{"formula": "Hf4PdCd", "sg": "C2/m, no. 12", "case": "(100) face, 5.9 Å film", "xc": "PBEsol", "near-Fermi-level density of states (DOS, window half-width ≈ 0.2 eV) [states/eV per atom]": 2.082}
{"formula": "CoAgAl2", "case": "film, in (110) orientation,, about 8 Å thick (on the ordered crystal's own axes), with In for the outermost Al", "xc": "PBE", "remark": "doubtful", "near-Fermi-level density of states (DOS, window half-width ≈ 0.2 eV) [states/eV per atom]": 0.496}
{"formula": "TiVC2", "sg": "R-3m, no. 166", "xc": "PW91", "near-Fermi-level density of states (DOS, window half-width ≈ 0.2 eV) [states/eV per atom]": 0.433, "avg. Fermi velocity v_F [10⁵ m/s]": 3.986}
{"formula": "RhAl3", "sg": "Pm-3m", "case": "(111) surface, 4.4 Å film", "xc": "WC", "near-Fermi-level density of states (DOS, window half-width ≈ 0.2 eV) [states/eV per atom]": 0.361}